Computed values

Formula & Symmetry & System & Method & Remark & Result \\
\hline
amorphous InGaZnO$_{4}$ (a-InGaZnO$_{4}$) & - & Ga atom (bonded to 4 O; 3.92 Å from the defect) at interstitial H (charge -1; as a hydroxyl; nearest metals Zn at 2.3 Å, Ga at 2.5 Å, Zn at 2.8 Å, Ga at 2.9 Å and Ga at 3.2 Å) & HSE06 on r²SCAN geometries & such values missed their lab check; a learned potential made the glass; it may ionize in a larger cell; metals trap two of the electrons, and in HSE06 such forms are almost never as stable as charge +1; includes a lasting rearrangement of the glass & nuclear quadrupole coupling constant C_Q of ⁷¹Ga 20.9 MHz \\
gaseous ZnCl(dmp) & - & name: chloro(3-dimethylaminopropyl)zinc & r²SCAN-D4//ωB97X-D3(BJ) & not checked against measurements; the ion is at best metastable; a dipole-bound anion wouldn't show in this basis & EA_adiab -0.12 eV \\
zinc-blende SiGe & - & vacancy–vacancy defect pair (VSi–VGe), an ordered alloy, charge +1, spin 1/2, about Cs symmetry, nucleus: Ge with 3 Si at 2.38 to 2.40 Å, 6.11 Å from the atom with the most spin & DD-PBE0 on HSE06 geometries & - & local spin population from Voronoi analysis 0.202 electrons \\
gas-phase NiCl$_{2}$(C$_{2}$H$_{4}$) fragmentation yielding NiCl$_{2}$ and C$_{2}$H$_{4}$ & - & - & B2GP-PLYP-D3(BJ)//ωB97X-D3(BJ) & not checked against measurements & BDE(0 K) 0.62 eV \\
h-boron nitride & - & Si substituting for N (SiN), chemical potentials referenced to the elemental phases & r²SCAN+rVV10 with HSE06 band edges + a polaron self-interaction correction & not converged with the cell's size; not checked against measurements & E$_{form}$ (E$_{F}$ at midgap) 9.19 eV; q minimizing the formation energy E$_{f}$(q) at E$_{F}$ = E$_{g}$/2 above the VBM 0.00 e \\
alpha-quartz silica & - & Ge–Ga defect pair (GeSi–GaSi), charge -1, atom: Ga with 4 O at 1.81 to 1.83 Å, part of the defect & PBEsol ΔSCF on r²SCAN geometries & such values missed their lab check, which had only other elements & Ga 2p BE shift referenced to the gallium-on-silicon defect with charge -1 0.03 eV \\
gas-phase dissociative ionization e⁻ + MoCp(allyl)(CO)2 → Mo(allyl)(CO)2 + Cp⁺ + 2 e⁻ & - & - & B2GP-PLYP-D3(BJ)//ωB97X-D3(BJ) & not checked against measurements; a ground state's spin is unsure & minimum energy thermochemically required for the reaction at 0 K 13.37 eV \\
the gas-phase reaction Sn(NH2)3(NMe2) → Sn(NH2)3 + NMe2 & - & - & a collision-limit estimate on CCSD(T)//PBE0-D3(BJ) & not checked against measurements & log10(k∞,max/s⁻¹) at 200 °C -8.7; log10(k∞,max/s⁻¹) at 300 °C -3.8; log10(k∞,max/s⁻¹) at 400 °C -0.3 \\
a regular O atom near the interface of SiO2 on the polar faces of 4H-SiC & - & 0.9 Å into the amorphous SiO2 from interface 1, the Si face, (0001), of 4H-SiC against SiO2, total charge +1, reaction: H in a bond of the channel → H on the interface's O & HISS & one path at one site in one model; not checked against measurements & energy barrier from the initial state to the transition state 0.71 eV; E$_{TS}$ − E$_{FS}$ 1.71 eV; E$_{FS}$ − E$_{IS}$ -1.00 eV \\
amorphous TiO2 with 4.1 OH per nm² & - & reaction O-[C3H9Si]* + Ru(EtCp)2 → O-Ru(EtCp)* + [C3H9Si]EtCp (Ru(EtCp)2 = bis(ethylcyclopentadienyl)ruthenium) at a full inhibitor layer of (dimethylamino)trimethylsilane (bound by SiMe3(NMe2) + H* → SiC3H9* + C2H7N; 3.4 per nm²), less one molecule per cell,, 1.46 nm² cell, gas at 10 Pa & transition-state theory on r²SCAN+rVV10 & not checked against measurements; one patch of a glass that a learned potential made; with estimated vibrations & log10 of the first-order pre-exponential factor for reaction of the adsorbed species in s⁻¹ at 250 °C 12.7; log10 of the rate constant from the adsorbed state in s⁻¹ at 250 °C -26.3 \\
cleavage of the Si–Ge bond by aqueous OH⁻ in the SiH$_{2}$F-GeH$_{3}$ cluster model of SiGe & - & 3 additional explicit H₂O, etchant at 1 mol L⁻¹, associative reaction path & r²SCAN-D4/SMD//B3LYP-D4 & this method missed its lab check; rough, as its top isn't a saddle; ωB97M-V's barriers for Ge and SiGe are far above those from measured etch rates & overall free-energy barrier ΔG‡ (25 °C, largest climb from the reactants or any earlier minimum) 33.5 kJ mol⁻¹; log10 of the per-bond transition state theory rate in s⁻¹ at 25 °C in 1 M etchant 6.9 \\
wurtzite ZnO & - & (0001) film at -2% biaxial strain, uniform polarization reversal through the layered hexagonal structure & DFT (PBEsol) & the same calculation in r2SCAN+rVV10 missed its lab check; real films switch at far lower fields & E$_{c}$ (intrinsic, max. path slope, forward) 39.8 MV/cm; E$_{c}$,int from the path's maximum slope, backward direction 39.9 MV/cm \\
amorphous Si3N4 with 4.3 NH2 and 4.3 NH per nm² & - & reaction NH2* + Hthd → thd* + NH3 (Hthd = 2,2,6,6-tetramethyl-3,5-heptanedione (enol)), 2.33 nm² cell & HSE06-D3(BJ)//r²SCAN+rVV10 & r2SCAN+rVV10 missed its lab check on barriers; a higher saddle may lie on the way; its edge-sharing tetrahedra may be unusually reactive; one patch of a glass that a learned potential made; the slab has a lower form & activation barrier from the adsorbed state 1.02 eV; transition-state energy referenced to the reactants at infinite separation 0.14 eV \\
reaction Ru(cyclo[CH2CHCHCHCHCH])* → Ru* + cyclo[CH2CHCHCHCHCH]* on Ru(0001) precovered with 9.8 O per nm² & - & cell cross-section 1.02 nm^2 & harmonic transition-state theory on r²SCAN+rVV10//rev-vdW-DF2 & the same calculation in rev-vdW-DF2 missed its lab check on clean surfaces' barriers; the layer rearranges into a higher form than its reference, and a lower one may exist; an adsorbed state may be short-lived; the barrier may be too high, as the path starts above the reactants' lowest state; DFT didn't follow the whole path & log10 of the reverse rate coefficient in s⁻¹ per surface site at 300 °C, for unit coverages of the reacting species -5.0 \\
gas-phase reaction ZnMe(iPr) → ZnMe + iPr & - & - & PBE0-D3(BJ) & the same calculation in ωB97M-V missed its lab check & bond dissociation enthalpy, ΔH_298 244.2 kJ mol⁻¹; reaction entropy ΔS$_{r}$ (298 K, 1 bar) 168 J/(mol K) \\
V$_{3}$CAs & #63 & structure optimized with r2SCAN, axes chosen so that b > c > a & r²SCAN + Boltzmann transport with a constant mean free path & not checked against measurements & orbital MR (B ⊥ I, Bλ = 100 T nm, three-axis average) 2.2 %; orbital MR (B ⊥ I, Bλ = 1000 T nm, three-axis average) 40 %; ordinary (orbital) longitudinal magnetoresistance averaged over three axes at a field–mean-free-path product of 100 T nm 1.0 %; ordinary (orbital) longitudinal magnetoresistance averaged over three axes at a field–mean-free-path product of 1000 T nm 18 % \\
Al(OAc)(g) + e⁻ → Al(g) + OAc⁻(g) & - & - & PBE0-D3(BJ)//ωB97X-D3(BJ) & not checked against measurements & minimum energy thermochemically required for the reaction at 0 K 2.10 eV \\
gas-phase dissociative ionization e⁻ + PHMe2 → PMe2 + H⁺ + 2 e⁻ & - & - & CCSD(T)//ωB97X-D3(BJ) & not checked against measurements & minimum energy thermochemically required for the reaction at 0 K 16.98 eV \\
TiF4 adsorbed on bare Co(0001) & - & coverage 1.19 per nm², intact & r²SCAN+rVV10 & - & Q$_{Bader}$(adsorbate), net -0.65 e; adsorbate-induced work function change 0.58 eV; absolute Hirshfeld spin moment of the adsorbate 0.31 μ_B \\
reaction CH$_{2}$CHCCH$_{2}$* + O* → CH$_{2}$CHCCH* + OH* on the Ir(211) surface & - & - & rev-vdW-DF2 & this method missed its lab check; a much lower path may exist & transition-state energy relative to the separately adsorbed reactants 1.69 eV \\
clean Al(110) surface after uptake of 2.2 I atoms/nm² & - & reaction HI(g) → I(surface) + 1/2 H2(g), 0.90 nm^2 surface supercell & rev-vdW-DF2//r²SCAN+rVV10 & r2SCAN+rVV10 missed its lab check & average ΔE of reaction over the coverage range from zero to the present coverage -1.60 eV \\
interstitial H in amorphous In-Ga oxide (In:Ga = 1:2) & - & 180-atom sample no. 8 & HISS & a learned potential made the glass; not checked against measurements & (+1/-1) CTL below the CBM (minimum-energy site for each charge, hydridic H only at -1) -0.55 eV; defect level +1/-1 below E$_{C}$ (positive = below the CBM), with each charge state at its minimum-energy site -0.30 eV \\
amorphous 2:1:1 indium-gallium-zinc oxide & - & O atom (bonded to 3 In and 1 Ga; 2.95 Å from the defect) at interstitial H (charge +1; as a hydroxyl; nearest metals In at 2.6 Å, Ga at 2.6 Å, In at 2.7 Å, Ga at 2.8 Å and In at 2.8 Å) & HSE06 on r²SCAN geometries & such values missed their lab check; a learned potential made the glass & C_Q(¹⁷O) -2.93 MHz \\
CH$_{3}$C(CH)OH_ads on nickel (111) & - & - & optB88-vdW//rev-vdW-DF2 & the same calculation in rev-vdW-DF2 missed its lab check & formation energy w.r.t. CH$_{4}$(g) + H$_{2}$O(g) + H$_{2}$(g) 2.63 eV \\